Task: estimate the optB88-vdW//rev-vdW-DF2 result for the reaction HfI4(g) + 4 SiH2Cl2(g) → HfSi2(s) + 2 SiI2(g) + 8 HCl(g) (remark: this method missed its lab check, putting depositions too far uphill).
Answer: electronic reaction energy ΔE$_r$ 9.76 eV, free energy of reaction, ΔG$_r$, at 200 °C and a partial pressure of 1 bar for each gas 6.44 eV, free energy of reaction, ΔG$_r$, at 300 °C and a partial pressure of 1 bar for each gas 5.80 eV and free energy of reaction, ΔG$_r$, at 400 °C and a partial pressure of 1 bar for each gas 5.16 eV

Task: estimate the r²SCAN+rVV10 on rescaled r²SCAN geometries result for C bound to the Nb vacancy in niobium disilicide (NbSi$_2$) (P6$_2$22) (vacancy creation plus C insertion beside 4 Si, CH$_4$ dissociating to supply C and give off H$_2$, removed Nb at the pure element's chemical potential) (remark: not checked against measurements).
Answer: dissolution energy neglecting zero-point vibrations 7.02 eV and ΔE$_{sol}$ (with r2SCAN ZPE correction) 6.44 eV